RPBE run on Zr₂InN MAX phase (0001) surface (remark: on the Zr side of (0001), nearest to Zr) finished: barrier to splitting gaseous N2 in RPBE = 0.01 eV
RPBE run on beta1-NiZn [P4/mmm], (101) surface (remark: on (101), next to Ni and Zn) finished: barrier to splitting gaseous N2 in RPBE = 3.72 eV, energy of N2's fragments side by side in RPBE = 3.06 eV, transition-state energy for splitting N2 in RPBE = 3.725 eV